Q: What does DFT (r2SCAN) give for MnFeNi$_6$ (P4/mmm) (+3% uniaxial strain along [001])?
A: The magnetic moment per atom is 1.3 μ_B/atom.

Q: What does LDA+U give for Sr$_2$FeBiO$_6$ (P4/mmm)?
A: The magnetic moment per atom is 0.5 μ_B/atom.

Task: estimate the DFT (LDA) result for W$_3$Mo$_3$Co$_7$ (R3m) (on the lattice of Nb3Mo3Co7).
Answer: magnetic moment per atom 0.1 μ_B/atom

Task: estimate the DFT (r2SCAN) result for ScMnBO$_4$ (Pmc2$_1$).
Answer: magnetic moment per atom 0.0 μ_B/atom